First-principles data

According to r2SCAN+rVV10, Al2V2S5 (R3m) has a net magnetic moment μ of 0.00 μB per atom.

According to r2SCAN+rVV10, GeMn3O14Tb4(0001) surface (R-3m) (remark: may be polar) has a specific surface energy of 1.76 J/m².